First-principles data

With DFT-r2SCAN, we obtain for a neutral N monovacancy (site 1 of 2) in Hf3N6NbSc2 (C2/m, monoclinic) (periodic cell with 36 atoms) a mean radial shift ⟨Δr⟩ of the defect's first neighbours (negative if inward) of 0.042 Å and a maximum displacement of a host atom from its unrelaxed position of 0.122 Å.